DFT results

compound  symmetry  functional  ε_2 at 0.5 eV excluding the intraband (Drude) term  ε_2 at 0.75 eV excluding the intraband (Drude) term  ε_2 at 1 eV excluding the intraband (Drude) term  ε_2 at 1.25 eV excluding the intraband (Drude) term  ε_2 at 1.5 eV excluding the intraband (Drude) term  ε_2 at 2 eV excluding the intraband (Drude) term
Y5Bi4Te  I4/m  r2SCAN+rVV10  0.85  0.62  2.5  6.2  7.7  11